First-principles data

| formula | space group | case | functional | result |
|---|---|---|---|---|
| Al2 Cr1 | I4₁/amd | (001) face, 11.5 Å thick | DFT-r2SCAN | vacuum work function 4.61 eV |
| HfV8W3 | P3m1 | neutral Hf-on-V antisite (site 1 of 4), 36-atom cell | DFT-r2SCAN | average outward displacement of the defect's nearest neighbors 0.080 Å; maximum atomic displacement in the host lattice 0.082 Å |
| Nb1 W3 | Fm-3m | (110) face, 4.5 Å thick | DFT-PBEsol | vacuum work function 4.51 eV |
| Ag2 Ga1 Ge1 Sr1 | I4mm | Cu(Ag), 1 out of 10 | DFT-r2SCAN | density of states N(E) averaged over approximately E_F ± 0.4 eV 0.378 states/eV per atom |